Calculated properties

* MnCr4Te8 (R-3m): r²SCAN+rVV10 net spin moment 1.21 Bohr magnetons per atom
* Sr3NiFe2O9 (P-3m1): r²SCAN+U net spin moment 0.56 Bohr magnetons per atom
* CsRbPaBr6 (P-31c): r²SCAN+rVV10 net spin moment 0.11 Bohr magnetons per atom
* Fe2Ni5 (C2/c): DFT (r2SCAN) net spin moment 1.37 Bohr magnetons per atom
* Sc3FeAu2 (P4/mmm): DFT (r2SCAN) net spin moment 0.00 Bohr magnetons per atom
* SrCuCrS3 (Cmcm): DFT (r2SCAN) net spin moment 0.50 Bohr magnetons per atom
* V2NiCu (P4/mmm): DFT (r2SCAN) net spin moment 0.00 Bohr magnetons per atom
* Hg2PuF4 (C2/m): r²SCAN+U net spin moment 0.65 Bohr magnetons per atom
* Rb2PaI4Cl2 (C2/m): r²SCAN+rVV10 net spin moment 0.11 Bohr magnetons per atom
* Eu3BN3 (P4/mmm): DFT (r2SCAN) net spin moment 3.00 Bohr magnetons per atom
* Gd3YAu4 (Pmm2): DFT (r2SCAN) net spin moment 0.00 Bohr magnetons per atom
* Ag6AlF12 (R-3): DFT (r2SCAN) net spin moment 0.16 Bohr magnetons per atom